First-principles data

hydroxylated (-111) face of monoclinic-phase ZrO2 bearing 4.5 bridging OH groups per square nanometer, surface Zr atom (bonded to 6 O, and to O of the adsorbate; 1.8 Å below the adsorbate-free surface's top heavy atom) beside the adsorbed product of the step OH* + MeSO3H → O3SMe* + H2O, surface coverage 0.75 nm⁻² by HSE06 ΔSCF on r2SCAN+rVV10 geometries (remark: its lab check passed, but had no case like this; the product may have lower forms; less sure for a transition metal in a compound) → ΔBE(Zr 3d5/2) vs. the substrate peak 0.25 eV